Simulation summary

Q: What does PBEsol ΔSCF on r2SCAN+rVV10 geometries give for a surface Co atom (bonded to 9 Co, and to O of the adsorbate; 0.1 Å above the adsorbate-free surface's top heavy atom) beside intact adsorbed tricarbonyl(1,3-cyclohexadiene)ruthenium on bare Co(0001) slab (adsorbed at an areal density of 1.19/nm²) (remark: its lab check passed, but had no case like this; its calibration, in a metal, may not carry over; about the mean of a spin-split line)?
A: The Co 2p3/2 binding energy (referenced to the Fermi level, calibrated to one measured line) is 778.11 eV.